Simulation summary

Y5ZnTe4 (I4/m) by r2SCAN+rVV10 => 4d-projected electron count per Y site in the occupied bands 2.2, occupied Y 4d band centre relative to EF -2.63 eV, 3d-projected electron count per Zn site in the occupied bands 9.9, occupied Zn 3d band centre relative to EF -6.96 eV, 5s-projected electron count per Te site in the occupied bands 1.6, occupied Te 5s band centre relative to EF -12.58 eV
Ba2Au3InAl4 (P-4m2) by r²SCAN => 5p-projected electron count per Ba site in the occupied bands 5.9, occupied Ba 5p band centre relative to EF -13.29 eV, 5d-projected electron count per Au site in the occupied bands 9.6, occupied Au 5d band centre relative to EF -5.06 eV, 5s-projected electron count per In site in the occupied bands 1.1, occupied In 5s band centre relative to EF -5.86 eV
YFe2Al3 (Cmcm) by r²SCAN => 4d-projected electron count per Y site in the occupied bands 2.1, occupied Y 4d band centre relative to EF -2.05 eV, 3d-projected electron count per Fe site in the occupied bands 6.9, occupied Fe 3d band centre relative to EF -2.19 eV, 3p-projected electron count per Al site in the occupied bands 2.4, occupied Al 3p band centre relative to EF -3.19 eV
Y2Rh3Ir3B4 (P2/m) by r²SCAN => 2p-projected electron count per B site in the occupied bands 2.5, occupied B 2p band centre relative to EF -4.68 eV
Ce2SnO2 (I4/mmm) by r²SCAN => 5p-projected electron count per Sn site in the occupied bands 2.9, occupied Sn 5p band centre relative to EF -1.37 eV, 2p-projected electron count per O site in the occupied bands 4.6, occupied O 2p band centre relative to EF -5.04 eV
CaRhAs (I4/mmm) by r²SCAN => 4d-projected electron count per Rh site in the occupied bands 8.4, occupied Rh 4d band centre relative to EF -2.76 eV, 4s-projected electron count per As site in the occupied bands 1.7, occupied As 4s band centre relative to EF -11.74 eV, 4p-projected electron count per As site in the occupied bands 4.1, occupied As 4p band centre relative to EF -3.75 eV
Ti7TaC8 (Fm-3m) by r²SCAN => 3d-projected electron count per Ti site in the occupied bands 2.7, 5d-projected electron count per Ta site in the occupied bands 3.7, 2p-projected electron count per C site in the occupied bands 3.4, occupied C 2p band centre relative to EF -3.47 eV
La3Ni3Ir (Cmcm) by r²SCAN => 5d-projected electron count per La site in the occupied bands 2.4, occupied La 5d band centre relative to EF -2.26 eV, 4f-projected electron count per La site in the occupied bands 0.2, occupied La 4f band centre relative to EF -1.76 eV, 3d-projected electron count per Ni site in the occupied bands 8.8, occupied Ni 3d band centre relative to EF -1.83 eV
In5As3Se3 (Pmm2) by r2SCAN+rVV10 => 5s-projected electron count per In site in the occupied bands 1.0, occupied In 5s band centre relative to the VBM -6.10 eV, 5p-projected electron count per In site in the occupied bands 1.6, 4s-projected electron count per As site in the occupied bands 1.5, occupied As 4s band centre relative to the VBM -10.83 eV, 4p-projected electron count per As site in the occupied bands 3.8
LaIrGe (P213) by r²SCAN => 5d-projected electron count per La site in the occupied bands 2.0, occupied La 5d band centre relative to EF -2.33 eV, 4f-projected electron count per La site in the occupied bands 0.2, occupied La 4f band centre relative to EF -1.70 eV, 5d-projected electron count per Ir site in the occupied bands 8.1, occupied Ir 5d band centre relative to EF -2.68 eV
YBiO3 (C2/c) by r²SCAN => 4d-projected electron count per Y site in the occupied bands 1.2, occupied Y 4d band centre relative to the VBM -2.41 eV, 6s-projected electron count per Bi site in the occupied bands 1.7, occupied Bi 6s band centre relative to the VBM -7.85 eV, 6p-projected electron count per Bi site in the occupied bands 1.4, occupied Bi 6p band centre relative to the VBM -2.81 eV
EuZnGe (P63/mmc) by r²SCAN => 4s-projected electron count per Ge site in the occupied bands 1.4, occupied Ge 4s band centre relative to EF -8.56 eV, 4p-projected electron count per Ge site in the occupied bands 3.5, occupied Ge 4p band centre relative to EF -2.20 eV
CrNi5Ir6 (C2/m) by r²SCAN => 3d-projected electron count per Cr site in the occupied bands 5.0, occupied Cr 3d band centre relative to EF -2.57 eV, 3d-projected electron count per Ni site in the occupied bands 8.7, occupied Ni 3d band centre relative to EF -2.24 eV, 5d-projected electron count per Ir site in the occupied bands 8.0, occupied Ir 5d band centre relative to EF -3.61 eV
CaPd3S4 (Pm-3n) by r²SCAN => 4d-projected electron count per Pd site in the occupied bands 8.9, occupied Pd 4d band centre relative to EF -2.56 eV, 3p-projected electron count per S site in the occupied bands 4.7, occupied S 3p band centre relative to EF -3.13 eV
V4ZnC2S (P-6m2) by r²SCAN => 3d-projected electron count per V site in the occupied bands 4.0, occupied V 3d band centre relative to EF -2.88 eV, 3d-projected electron count per Zn site in the occupied bands 10, occupied Zn 3d band centre relative to EF -7.01 eV, 2p-projected electron count per C site in the occupied bands 3.3, occupied C 2p band centre relative to EF -4.70 eV
La4Mg7Sn6 (C2/m) by r²SCAN => 5p-projected electron count per Sn site in the occupied bands 3.7, occupied Sn 5p band centre relative to EF -2.24 eV
KLi2TlF6 (R3) by r²SCAN => 3p-projected electron count per K site in the occupied bands 6.0, occupied K 3p band centre relative to the VBM -8.97 eV, 6s-projected electron count per Tl site in the occupied bands 0.7, occupied Tl 6s band centre relative to the VBM -4.30 eV, 6p-projected electron count per Tl site in the occupied bands 0.5, occupied Tl 6p band centre relative to the VBM -2.17 eV
diaspore-type GaO(OH) by r²SCAN => 4s-projected electron count per Ga site in the occupied bands 0.5, occupied Ga 4s band centre relative to the VBM -5.41 eV, 4p-projected electron count per Ga site in the occupied bands 0.8, occupied Ga 4p band centre relative to the VBM -3.33 eV, 2p-projected electron count per O site in the occupied bands 5.0, occupied O 2p band centre relative to the VBM -2.40 eV
Ni14RhGa (Amm2) by r²SCAN => 4p-projected electron count per Ga site in the occupied bands 2.6, occupied Ga 4p band centre relative to EF -4.50 eV
Zr3InN (Pmmm) by r²SCAN => 4d-projected electron count per Zr site in the occupied bands 2.9, occupied Zr 4d band centre relative to EF -2.27 eV, 5s-projected electron count per In site in the occupied bands 1.1, occupied In 5s band centre relative to EF -6.22 eV, 5p-projected electron count per In site in the occupied bands 2.4, occupied In 5p band centre relative to EF -2.49 eV
Ca3GeN (Pm-3m) by r²SCAN => 4s-projected electron count per Ge site in the occupied bands 1.7, occupied Ge 4s band centre relative to EF -7.24 eV, 4p-projected electron count per Ge site in the occupied bands 4.0, occupied Ge 4p band centre relative to EF -0.81 eV, 2p-projected electron count per N site in the occupied bands 4.9, occupied N 2p band centre relative to EF -1.39 eV
ScZrIn2 (Cmmm) by r²SCAN => 5p-projected electron count per In site in the occupied bands 2.4, occupied In 5p band centre relative to EF -2.69 eV
La2In3Bi3 (Pmmm) by r2SCAN+rVV10 => 5d-projected electron count per La site in the occupied bands 2.3, occupied La 5d band centre relative to EF -2.66 eV, 4f-projected electron count per La site in the occupied bands 0.2, occupied La 4f band centre relative to EF -1.22 eV, 5s-projected electron count per In site in the occupied bands 1.3, occupied In 5s band centre relative to EF -5.11 eV
La3RuGa3Ge2 (P-62m) by r²SCAN => 4p-projected electron count per Ge site in the occupied bands 2.8, occupied Ge 4p band centre relative to EF -2.06 eV